First-principles data

compound & space group & functional & mean free path of electrons at 300 K in r2SCAN, with any correction for spin-orbit coupling [nm] & phonon-limited resistivity at 300 K in r2SCAN, with any correction for spin-orbit coupling [μΩ cm] \\
\hline
PdGa & P2$_1$3, #198 & phonons alone in r2SCAN, at 300 K & 12.1 & 14.58 \\